orthorhombic Cs8RbAuO (space group Cmcm) | r2SCAN | theoretical VBM–CBM gap: 0.00 eV
triclinic Ga2SiO5 (space group P-1) | HSE06 | theoretical VBM–CBM gap: 5.62 eV
monoclinic Hf3NiGe3 (space group C2/m), (113) surface plane, no spin | r2SCAN | electron work function: 4.45 eV
alpha-HgI2 (space group P42/nmc) | HSE06 | theoretical VBM–CBM gap: 2.05 eV; vs measured: band gap 2.13 eV (tetragonal, 300 K, direct)